DFT results

| formula | space group | functional | per-atom electron population of the occupied N(2p) states | occupied N 2p band center relative to the valence band maximum [eV] |
|---|---|---|---|---|
| BaNbO2N | P4mm | r2SCAN meta-GGA | 4.2 | -1.18 |